According to SevenNet-l3i5 (machine-learned potential), ordered YTa$_{0.5}$Nb$_{0.5}$O$_{4}$ in C2 (+2% biaxial strain in the (001) plane, other dimensions held) has an E$_{strain}$ of 8.458 meV per atom and a mean in-plane normal stress in the tension-positive convention of 4.992 GPa.